Simulation summary

crystal, case, functional, remark, shortest accepted hydrogen-bond distance r(H···A) with O as donor [Å], Δz above the uppermost heavy atom of the adsorbate-free surface [Å]
(0001) face of AlN with three quarters of its outermost aluminum atoms bound to OH and the remainder to H2O, "Br atom (no bond to the surface; accepting 3 H bonds from O) of reacted HBr (split into Br (with no bond to the surface) and H (on O)), coverage 1.00 per nm²", r2SCAN+rVV10, "the slab has an unscreened polarization field; the surface is metastable, as it has a lower form; other products may be lower", 2.01, 2.2